Simulation summary

compound & symmetry & system & method & remark & net magnetic moment μ [μB/atom] \\
\hline
VRb$_2$F$_4$ & I4/mmm & -0.5% isotropic strain within the (001) plane & WC & - & 0.00 \\
CeTaSbO & P4/nmm & - & PBEsol & - & 0.16 \\
FeFrF$_6$ & R-3 & fixed FrOsF$_6$ cell & LDA & - & 0.38 \\
Cu$_3$BaO$_4$ & Cmmm & +4.5% uniaxial deformation along [001] & PBEsol+SOC & - & 0.05 \\
ZnCuCd$_2$O$_4$ & P-42m & - & WC & doubtful: the run may have ended in a false, metastable or unconverged electronic or spin state & 0.00 \\
ZnCoPtZr & I-4m2 & - & r2SCAN & - & 0.26 \\
MnPdSrGe$_2$ & F222 & - & HSE06 & - & 0.83 \\
Fe$_2$AgIO$_6$ & R3 & - & PBEsol & - & 0.00 \\
MnFeAl & Fmm2 & - & r2SCAN & doubtful: it relaxed to a cell whose proportions differ from the given one's by over 8% & 0.04 \\
MgTi2Au3 & P4/mmm & - & PBEsol & - & 0.17 \\
Sm6Zn2CuAl3 & Cmmm & - & HSE06 & - & 2.84 \\
TiMn2S6 & P-3m1 & - & HSE06 & - & 0.67 \\